[r2SCAN+D4] HfSe₂S (space group No. 11): electron effective mass = 0.32 m_e
[r²SCAN] Pb₂Ag₂Cs₃Cl₉ (space group No. 64): electron effective mass = 0.57 m_e
[r2SCAN+rVV10] CsIO₃ (cesium iodate) (space group No. 217): electron effective mass = 0.61 m_e
[r²SCAN] BaHgO2 (space group R-3m): electron effective mass = 0.66 m_e
[r2SCAN+rVV10] NbS₂Br₂ (space group No. 12): electron effective mass = 1.27 m_e
[r2SCAN+rVV10] ZnIn₂Se₄ (zinc indium selenide) (space group No. 160): electron effective mass = 0.11 m_e
[r2SCAN+rVV10] In₄Te₄SeS (space group No. 156): electron effective mass = 0.42 m_e
[r2SCAN+D4] HfNBr (space group Pmmn): electron effective mass = 0.53 m_e
[r2SCAN+rVV10] Sc₂MgTe₂Br₄ (space group No. 12): electron effective mass = 0.78 m_e
[r2SCAN+rVV10] Ga₂InAsP₂ (space group No. 44): electron effective mass = 0.10 m_e
[r²SCAN] AlSbO₄ (aluminum antimonate) (space group No. 13): electron effective mass = 0.34 m_e
[r2SCAN+U] FeCoLa₂O₆ (space group No. 12): electron effective mass = 1.19 m_e
[r²SCAN] GeTe₃I₂ (space group No. 166): electron effective mass = 0.25 m_e
[r²SCAN] TeSe₅ (space group No. 5): electron effective mass = 0.14 m_e
[r2SCAN+rVV10] InYS₃ (space group No. 160): electron effective mass = 0.26 m_e
[r2SCAN+rVV10] AgSH (silver hydrosulfide) (space group No. 160): electron effective mass = 0.19 m_e